First-principles data

PET-OMat-S+D3(BJ) (machine-learned potential) run on orthorhombic Sn3Sr5 [Fmmm, orthorhombic], substitutional silicon on the tin site (SiSn) (8-fold site), 1 out of 12 finished: substitution energy = 1.21 eV